atomic H adsorbed on α-quartz SiO2(10-10) with 7.6 vicinal silanols per nm² (surface concentration 0.76E14 cm-2) was studied in HSE06-D3//r2SCAN+rVV10 (remark: the same calculation in r2SCAN+rVV10 missed its lab check), where its E$_{slab}$+ads − E$_{slab}$ − E$_{ads}$,free equals -0.03 eV and its E$_{ad}$ referenced to 0.5 H$_2$ equals 2.24 eV. Within rev-vdW-DF2//r2SCAN+rVV10, Ta(NMe2)5 adsorbed on Si(110), with one H on each top Si atom (non-dissociative adsorption, θ = 0.80 nm⁻²) (remark: not checked against measurements) is found to have an E$_{slab}$+ads − E$_{slab}$ − E$_{ads}$,free of -0.66 eV.